formula & symmetry & case & theory & theoretical band-gap energy [eV] \\
\hline
NOBrF$_{4}$ & #108 & at 3 gigapascals & DD-r²SCANH & 4.9 \\
AgIn$_{2}$AsSe$_{2}$ & #119 & - & HSE12s & 0.7 \\
Cs2NaRhI4Br2 & C2/m & - & DFT (PBEsol) & 1.3 \\
Pb$_{3}$CdS$_{2}$Se$_{2}$ & #160 & -4.5% uniaxial strain parallel to [11-20] & hybrid DFT (HSE06) & 1.0 \\